Computed values

| compound | symmetry | system | theory | remark | result |
|---|---|---|---|---|---|
| Ba2BO3Br | P-3m1, #164 | O antisite on the Br site | r²SCAN with HSE06 band edges | - | E(-1/0) - E_VBM 1.38 eV; E_CBM - E(-1/0) 3.50 eV |
| PtP2O6 | Pmna | O vacancy, site 8i at 0.11 0.26 0.83 | r²SCAN with HSE06 band edges | further charges may be stable | E(-1/0) - E_VBM 3.15 eV; E_CBM - E(-1/0) 1.24 eV; E(-2/-1) - E_VBM 3.85 eV; E_CBM - E(-2/-1) 0.54 eV |
| Cd3Te2Se | Cc, #9 | N dopant on a Te site, Wyckoff position 4a (0.38, 0.25, 0.64) | HSE06 | - | E(-1/0) - E_VBM 0.05 eV; E_CBM - E(-1/0) 1.42 eV |
| Al2GaN3 | Cm, #8 | Mg dopant on a Ga site, Wyckoff position 2a (0.33, 0, 0.66) | DD-RSH-CAM | further charges may be stable | E(-1/0) - E_VBM 1.14 eV; E_CBM - E(-1/0) 4.27 eV |
| monoclinic hafnium dioxide | - | Si dopant on a Hf site paired with an Y dopant on a Hf site | PBE0 | the host may rearrange around Si_Hf–Y_Hf(+1) | E(+1/+2) - E_VBM 0.58 eV; E(0/+1) - E_VBM 0.72 eV |
| LaV2O9I | Pbcm, #57 | vanadium interstitial | HSE06 | further charges may be stable | E(+4/+5) - E_VBM 0.83 eV; E_CBM - E(+4/+5) 3.13 eV; E(+3/+4) - E_VBM 1.75 eV; E_CBM - E(+3/+4) 2.20 eV; E(+1/+3) - E_VBM 2.17 eV; E_CBM - E(+1/+3) 1.78 eV |
| SrV2O6 | C2/m | W on V's site | HSE06 | further charges may be stable; The perfect crystal gains by a distortion that a defect or a carrier set off in another calculation, so it is probably unstable at 0 K, and these numbers are for the undistorted form | E(0/+1) - E_VBM 2.79 eV; E_CBM - E(0/+1) 1.21 eV |
| MgBa4Si2N6 | Fddd, #70 | O dopant on a N site, Wyckoff site 32h, x = 0.09, y = 0.37, z = 0.44 | HSE06 | further charges may be stable | E(0/+1) - E_VBM 2.53 eV; E_CBM - E(0/+1) 0.02 eV |
| Be2Si2As3P | C2, #5 | Be-site vacancy | r²SCAN with HSE06 band edges | further charges may be stable | E(0/+2) - E_VBM 0.10 eV; E_CBM - E(0/+2) 1.51 eV; E(-1/0) - E_VBM 0.35 eV; E_CBM - E(-1/0) 1.26 eV; E(-2/-1) - E_VBM 0.73 eV; E_CBM - E(-2/-1) 0.87 eV |
| calcium thiosilicate | Pnma, #62 | Si antisite on the S site, 8d site (0.17, 0.54, 0.27) | r²SCAN with HSE06 band edges | further charges may be stable | E(-1/0) - E_VBM 2.94 eV; E_CBM - E(-1/0) 1.31 eV; E(-2/-1) - E_VBM 3.68 eV; E_CBM - E(-2/-1) 0.57 eV |
| ScTeO3F | Pnna, #52 | Sc antisite on the Te site | r²SCAN with HSE06 band edges | - | E(-1/0) - E_VBM 1.60 eV; E_CBM - E(-1/0) 2.99 eV |
| orthorhombic calcium tin oxide | - | La dopant on a Ca site | HSE06 | further charges may be stable | E(0/+1) - E_VBM 4.16 eV; E_CBM - E(0/+1) 0.02 eV |
| CaSr2BN3 | P4/mmm, #123 | C dopant on a N site, Wyckoff site 2h, x = 0.5, y = 0.5, z = 0.34 | HSE06 | - | E(-1/0) - E_VBM 0.00 eV; E_CBM - E(-1/0) 1.70 eV |
| chalcopyrite zinc silicon arsenide | - | Si-site vacancy | r²SCAN with HSE06 band edges | further charges may be stable | E(-3/-2) - E_VBM 1.19 eV; E_CBM - E(-3/-2) 0.58 eV; E(-4/-3) - E_VBM 1.59 eV; E_CBM - E(-4/-3) 0.17 eV |
| diamond cubic silicon | Fd-3m, #227 | substitutional Se impurity paired with a substitutional Sn impurity | r²SCAN | - | E(+1/+2) - E_VBM 0.29 eV; E(0/+1) - E_VBM 0.63 eV |
| α-zinc thioaluminate | - | Si dopant on an Al site | DD-RSH-CAM | - | E(0/+1) - E_VBM 2.89 eV; E_CBM - E(0/+1) 0.96 eV; E(-1/0) - E_VBM 3.16 eV; E_CBM - E(-1/0) 0.70 eV |